formula	symmetry	case	method	remark	defect formation energy [eV]
Ni2Zn3Si	Fd-3m	neutral Ni vacancy, 24-atom cell, from the pure elements	PET-OMat-S (machine-learned potential)	-	1.52
CdHg₂Zn₂Te₅	Cm	V_{Zn}⁰ defect (site 1 of 2), 30-atom cell, chemical potentials of the pure elements	r2SCAN+SOC	doubtful: it includes the strain energy of another functional's geometry	1.66
Mg₂SnSiN₄	I4̄	V_{Mg}⁰ defect (site 2 of 2), 32-atom cell, chemical potentials of the pure elements	PET-OMat-S (machine-learned potential)	-	5.30
ilmenite CdSnO3	R-3	neutral O interstitial, 40-atom cell, from the pure elements	LDA	-	1.51
Hf₂ZrTiO₈	I4̄2m	V_{O}⁰ defect (4-fold site), 24-atom cell, chemical potentials of the pure elements	r²SCAN	-	6.01
MgZnO₂	R3̄m	V_{O}⁰ defect, 28-atom cell, chemical potentials of the pure elements	PBEsol+D3(BJ)	-	5.66
La2LuYO6	Pm	neutral La interstitial, 30-atom cell, from the pure elements	r2SCAN+D3(BJ)-ATM	doubtful: it includes the strain energy of another functional's geometry	6.85
GeSb2Te4	R-3m	neutral Te-on-Sb antisite, 28-atom cell, from the pure elements	PET-OMat-S (machine-learned potential)	-	-0.14
TaMo₂ReS₈	Pmm2	Reᵢ⁰ defect, 24-atom cell, chemical potentials of the pure elements	LDA	doubtful: it includes the strain energy of another functional's geometry	3.83
Pt₄S₃Se₅	P3m1	V_{Se}⁰ defect (site 2 of 5), 36-atom cell, chemical potentials of the pure elements	SevenNet-0 (machine-learned potential)	doubtful: it includes the strain energy of another functional's geometry	0.31
MgScGaO₄	Imma	V_{O}⁰ defect (next to 2 Ga, 1 Mg and 1 Sc), 28-atom cell, chemical potentials of the pure elements	r²SCAN	-	5.98
Mo3Ag	P2/m	neutral Ag-on-Mo antisite (14-fold site), 24-atom cell, Mo-rich	PBEsol	-	-0.57
SnGe₃	P6₃mc	V_{Ge}⁰ defect (next to 3 Ge and 1 Sn), supercell of 32 atoms, under germanium-rich conditions	rSCAN	doubtful: it includes the strain energy of another functional's geometry	2.17
hexagonal cadmium telluride	-	Hᵢ⁰ defect, supercell of 36 atoms, under tellurium-rich conditions	PBE+D3(BJ)	doubtful: it includes the strain energy of another functional's geometry	1.84
GeSi₂C₂Sn	P3m1	Hᵢ⁰ defect, 24-atom cell, chemical potentials of the pure elements	PBEsol	doubtful	0.35
Cd₂STe	P3m1	Liᵢ⁰ defect, biaxially strained by -0.75% in the (0001) plane (ordered-cell indices), supercell of 36 atoms, chemical potentials of the pure elements	PBEsol	-	-0.38
VNbO₄	P4̄2₁m	Nᵢ⁰ defect, 24-atom cell, chemical potentials of the pure elements	PBEsol	-	3.11
Ba2CoO4	Pnma	neutral O vacancy (5-fold site), 28-atom cell, from the pure elements	PBEsol	not the ground state	2.03
YSc₂InN₄	I4̄m2	Y_{Sc}⁰ defect (site 2 of 2), (001) biaxial strain ε = +2.25%, 32-atom cell, relative to the pure elements	PBE	doubtful: it includes the strain energy of another functional's geometry	0.59
Na₂HgO₂	I4/mmm	Liᵢ⁰ defect, 25-atom cell, chemical potentials of the pure elements	PBE+D3(BJ)	doubtful: it includes the strain energy of another functional's geometry	-0.63
GaAlAs₂	P1	V_{Al}⁰ defect (site 2 of 3), 24-atom cell, chemical potentials of the pure elements	SevenNet-l3i5 (machine-learned potential)	-	2.49
Ge7SeTe6	R3	neutral Te vacancy (site 2 of 2), 28-atom cell, from the pure elements	MACE-MPA-0 (machine-learned potential)	doubtful: a label or description may not fit the structure that was computed	1.27
C15 HfZn2	Fd-3m	neutral Zn vacancy, 24-atom cell, Zn-rich	MACE-MPA-0 (machine-learned potential)	-	1.76
BaSrHfTiO₆	F4̄3m	Sr_{Ba}⁰ defect, 40-atom cell, chemical potentials of the pure elements	SevenNet-l3i5 (machine-learned potential)	-	-0.16
Nb₆AlSb	Pm3̄	V_{Al}⁰ defect, 32-atom cell, chemical potentials of the pure elements	PET-OMAD-S (machine-learned potential)	-	3.95
Mo₂SSe₃	P3m1	V_{Mo}⁰ defect (next to 3 S and 3 Se), 24-atom cell, chemical potentials of the pure elements	SevenNet-0 (machine-learned potential)	doubtful: it includes the strain energy of another functional's geometry	4.17
Cd₂SeTe	R3m	Se_{Te}⁰ defect, 28-atom cell, chemical potentials of the pure elements	PBE	doubtful: it includes the strain energy of another functional's geometry	-0.56
Sc₂Au₂SnGe	P4̄m2	V_{Sc}⁰ defect (site 1 of 2), 24-atom cell, chemical potentials of the pure elements	r²SCAN	doubtful	3.54
ZrTiN	Pmn2₁	V_{Ti}⁰ defect, 24-atom cell, chemical potentials of the pure elements	LDA	-	4.11
CrOCl (chromium(III) oxychloride)	Pmmn	V_{O}⁰ defect, 24-atom cell, chemical potentials of the pure elements	optB88-vdW	doubtful: it includes the strain energy of another functional's geometry	5.14
Na₂Zn₂AsSb	P4mm	Naᵢ⁰ defect, 24-atom cell, chemical potentials of the pure elements	PBE	doubtful: it includes the strain energy of another functional's geometry	1.59
GaAlS3	C2/m	neutral Al interstitial, 30-atom cell, from the pure elements	PBE	-	1.28